Simulation summary

6.25 cat.% Y + 3.12 cat.% Ce co-doped tetragonal HfO2 (P42/nmc) with compensating O vacancies on 1.56% of O sites, zero stress, one Hf29Y2CeO63 special quasirandom structure (SQS) by DFT-LDA (remark: not checked against measurements) -> tr(ε∞)/3 5.23
F-43m InP containing 3.1×10²⁰ cm⁻³ of Pb_In defects (1.56% of In sites), non-SOC calculation, ordered array of charge-neutral dopants, undoped r2SCAN+rVV10 cell parameters by TASK on r²SCAN geometries (remark: not checked against measurements) -> calculated average majority-spin Pb s-level energy in the gap above the valence-band edge 1.17 eV, calculated lowest energy of the majority-spin Pb s-like state in the forbidden gap, measured from the valence-band maximum 0.93 eV, calculated highest energy of the majority-spin Pb s-like gap state above the top of the valence band 1.22 eV, occupation of the Pb s level in the gap, majority spin 98 %, fraction of the majority-spin Pb s in-gap state localized on Pb 28 %
reaction Ir(cod)Cp(g) + 23/5 N2H4(g) → Ir(s) + 46/5 HCN(g) + 11/2 H2(g) + 19/5 CH4(g), cod: 1,5-cyclooctadiene by r²SCAN+rVV10//rev-vdW-DF2 (remark: this method missed its lab check, putting depositions too far uphill) -> reaction energy (electronic) 7.51 eV, Gibbs free energy of reaction at 200 °C and 1 bar partial pressure of each gas -3.97 eV, Gibbs free energy of reaction at 300 °C and 1 bar partial pressure of each gas -5.91 eV, Gibbs free energy of reaction at 400 °C and 1 bar partial pressure of each gas -7.86 eV
GaN:P (wurtzite, 4.17% of anion sites substituted), unstressed, Ga48P2N46 simulation cell, polarization switching of 48 f.u. along the lowest unconstrained path identified by r²SCAN+rVV10 -> volume per cation site at the transition state 23.62 Å³, c/a (TS) 1.627, calculated Eg (at the transition state) 1.73 eV